DFT results

According to DFT (LDA), a nanosheet of rhombohedral ordered InTe₀.₅Se₀.₅ (#160) (N = 2 layers) (remark: doubtful) has a CBM depth below vacuum of 4.9 eV.